Calculated properties

Calculations on the Na vacancy in potassium sodium tin phosphide K3Na2SnP3 (Cmce) (8d site (0.08, 0, 0)) with r2SCAN+rVV10 with HSE06 band edges (remark: further charges may be stable) yield a (0/-1) level relative to the valence band maximum of 0.60 eV and a (0/-1) level's depth below the conduction band minimum of 1.23 eV.